First-principles data

4H-SiC [P63mc], Nb on Si's site, 4H polytype, quasi-cubic (k) Si site, charge -1, 2 unpaired electrons, no free-carrier scattering, 1e20 defects/cm³, averaged over directions by PBEsol (partly with r2SCAN force constants) + T-matrix and Boltzmann transport (remark: the same calculation in r2SCAN missed its lab check on dopants that give free carriers; the defect's scattering is probably a little low; leaves out scattering by the defect's spin or reorientation; rough, as its electronic state depends on the k-points; sensitive to a small gap between the defect's levels) -> lattice thermal conductivity κL at 300 K including only the force-constant perturbation of the defect 226 W m-1 K-1